DFT results

Task: estimate the r2SCAN+rVV10 result for La6Ge2PS3 [C2/m, #12].
Answer: reflectivity (450 nm) 31 %, reflectivity (550 nm) 27 %, reflectivity (633 nm) 29 % and reflectivity (650 nm) 29 %

Q: What does r2SCAN+rVV10 give for Ac3As2Se [Immm, #71]?
A: The reflectivity (450 nm) is 26 %, the reflectivity (550 nm) is 26 %, the reflectivity (633 nm) is 23 % and the reflectivity (650 nm) is 22 %.

Q: What does r2SCAN+rVV10 give for La5Te4S [I4/mmm]?
A: The reflectivity (450 nm) is 15 %, the reflectivity (550 nm) is 19 %, the reflectivity (633 nm) is 23 % and the reflectivity (650 nm) is 25 %.

Task: estimate the r2SCAN result for Nb3PSe3 [P6_3/m, #176].
Answer: reflectivity (450 nm) 39 %, reflectivity (550 nm) 39 %, reflectivity (633 nm) 41 % and reflectivity (650 nm) 44 %